Computed values

[HSE06 with independent particles, at long wavelengths] PdO2 [#62], wavelength: 248: n(0) (HSE06, IPA) = 2.94, static birefringence Δn (HSE06, IPA) = 0.403
[HSE06 with independent particles, at long wavelengths] LuBi3O6 [#13], wavelength: 193: n(0) (HSE06, IPA) = 2.16, static birefringence Δn (HSE06, IPA) = 0.086